amorphous In-Ga-Zn-O (In:Ga:Zn = 2:1:3), O atom (neighbours Ga at 1.91 Å (which has 3 O), Zn at 1.95 Å (4 O), Ga at 1.96 Å (5 O), Zn at 2.04 Å (4 O); 2.73 Å from the defect) at an O vacancy (charge +1; the missing O was bonded to 1 In, 1 Ga and 1 Zn; nearest metals Ga at 2.0 Å, Zn at 2.2 Å, In at 2.3 Å, In at 2.9 Å and Zn at 3.2 Å) | r²SCAN (remark: not checked against measurements; a learned potential made the glass; this form is never the stable one in HSE06) | isotropic ¹⁷O hyperfine coupling: -42.4 MHz | principal ¹⁷O hyperfine value (smallest in size): -33.8 MHz | principal ¹⁷O hyperfine value (middle in size): -33.9 MHz | principal ¹⁷O hyperfine value (largest in size): -59.6 MHz
zirconium disilicide (ZrSi₂) in Cmcm, Zr-rich by 0.2 at.% | PBEsol + dilute-defect thermodynamics (remark: the same calculation in r2SCAN missed its lab check on diffusion in compounds; a lower path may exist) | effective activation energy at 300 °C of diffusion by the Zr vacancy, formation plus migration (along a): 8.53 eV | effective activation energy at 300 °C of diffusion by the Si antisite-vacancy pair, formation plus migration (along a): 11.50 eV | effective activation energy at 300 °C of diffusion by the Zr antisite-vacancy pair, formation plus migration (along a): 2.26 eV | effective activation energy at 300 °C of diffusion by the divacancy, formation plus migration (along a): 5.99 eV | effective activation energy at 300 °C of diffusion by the Zr interstitial, formation plus migration (along a): 4.63 eV
elementary step BH₂Cl* + * → BHCl* + H* on Mo(111) | optB88-vdW//rev-vdW-DF2 (remark: the same calculation in rev-vdW-DF2 missed its lab check; the barrier may be far too high, as the path may not begin at the reactant's lowest pose; a reactant or product has no intact minimum; further bonds break past the saddle) | activation barrier from the adsorbed reactant: 0.50 eV | energy of the transition state relative to the gas-phase reactant: -2.00 eV
amorphous SiO2, one CH4 molecule, at one cell's bottleneck, in a ring of 7 Si and 7 O atoms, centred 2.02 Å from the nearest atom of the undisturbed glass, closest contact H to O 1.96 Å | PBE0-D3(BJ) on r2SCAN+rVV10 geometries (remark: not checked against measurements; a learned potential made the glass) | barrier to permeation (highest point of the easiest path through the glass, relative to the free gas): 1.49 eV | barrier to diffusion (highest point of the easiest path through the glass, relative to the lowest site): 1.77 eV
aqueous-phase conversion of H₂SO₄ and Si(OH)₃(N(SiH₃)₂) to Si(OH)₃(OS(O)₂(OH)) and SiH₃(NHSiH₃), non-ionized species at 1 mol·L⁻¹ in pure water, solvent not modeled explicitly | ωB97M-V/SMD//B3LYP-D4 (remark: checked against only a few measurements) | Gibbs energy of reaction at 25 °C: -25.3 kJ/mol | electronic energy of reaction: -23.3 kJ/mol
gas-phase reaction TeH(SMe) → TeH + SMe | ωB97M-V//PBE0-D3(BJ) (remark: not checked against measurements; spin-orbit coupling is treated only roughly) | bond dissociation enthalpy at 298 K: 197.0 kJ/mol | Gibbs energy of reaction at 298 K and 1 bar: 157 kJ/mol | Gibbs energy of reaction at 500 K and 1 bar: 130 kJ/mol | Gibbs energy of reaction at 700 K and 1 bar: 103 kJ/mol
In₂O₃ (bulk) in Ia-3, etch reaction 1/2 In2O3(s) + 3 HCl(g) + N2H4(g) → InCl3(N2H4)(g) + 1.5 H2O(g) | r2SCAN+rVV10 (remark: the last uptake includes an O atom's return to its site) | overall reaction energy per atom removed: -1.48 eV
single Cl-for-O substitution in a low-density model of amorphous InGaZnO₄ at 5.53 g/cm³, O site originally coordinated by Ga (1.86 Å), Zn (1.96 Å) and In (2.11 Å), E_F at the CBM, referenced to ½Cl₂ and ½O₂ | DD-PBE0 (remark: a learned potential made the glass; not checked against measurements; one site in one model) | formation energy (charge +1): 1.76 eV | formation energy (charge -1): 1.43 eV
corundum (aluminum(III) oxide), N at an interstitial site, charge -1, atom: Al with 5 O at 1.86 to 2.04 Å and 1 N at 1.89 Å, 1.9 Å from the defect | HSE06 ΔSCF on r2SCAN geometries (remark: such values missed their lab check, which had only other elements) | core-level Al 2p binding-energy shift (relative to the perfect crystal): -0.91 eV
bare Ru(0001), reaction Hf(NEtMe)4 → Hf(NEtMe)3* + NEtMe* (Hf(NEtMe)4 = tetrakis(ethylmethylamido)hafnium) at a full inhibitor layer of 3-hexyne (bound by hexyne → C6H9* + ½ H2; 3.2 per nm²), 1.57 nm² cell, gas at 10 Pa | transition-state theory on rev-vdW-DF2//r2SCAN+rVV10 (remark: not checked against measurements; from a constrained structure, not a true saddle; the inhibitors move aside, over an unknown barrier; with estimated vibrations) | log10 of the rate constant of the reaction from the adsorbed state in s⁻¹ (250 °C): -35.0
4H-carborundum in P6₃mc, Ta at an interstitial site, spin magnetic moments of 1 and 0 μB in charge states +2 and +1, respectively | r²SCAN (remark: such barriers missed their lab check, and real ones can be far lower) | Marcus capture barrier (hole capture at charge +1): 0.77 eV
H₂ on clean RuAl(110), 1.00 intact molecules per nm² | r2SCAN+rVV10 (remark: partly dissociated, with a bond stretched by over 18%) | deformation energy of the surface: 0.06 eV | deformation energy of the adsorbate: 0.60 eV | interaction energy of the deformed adsorbate and surface: -1.60 eV | nonlocal dispersion term of the adsorption energy: -0.06 eV | zero-point energy change on adsorption: 0.07 eV | highest harmonic wavenumber of the adsorbate: 2134 cm-1